Task: estimate the HSE06 hybrid DFT result for CuMoBr6 in R-3.
Answer: largest sphere-integrated Mo moment magnitude 1.68 Bohr magnetons, largest sphere-integrated Cu moment magnitude 0.52 Bohr magnetons and largest sphere-integrated Br moment magnitude 0.12 Bohr magnetons

Task: estimate the HSE06 hybrid DFT result for NaCu2HgF8 in I422.
Answer: largest sphere-integrated Cu moment magnitude 0.81 Bohr magnetons